a-As2Se3, reaction As-Se + HCl → As-Cl + H-Se of one molecule with one As-Se bond, post-reaction structure for a 2.42 Å scissile bond chosen as representative, where the attacked arsenic had 3 Se ligands and the leaving selenium bound 2 As at 100° to the bond | r2SCAN+rVV10 (remark: a learned potential made the glass) | r(As_attacked–Se_leaving) 4.33 Å | distance between the attacked As and the Cl of the molecule 2.24 Å | interatomic distance between the reacting molecule's Cl and the migrating H 3.90 Å | Se(leaving)–H(transferred) distance 1.49 Å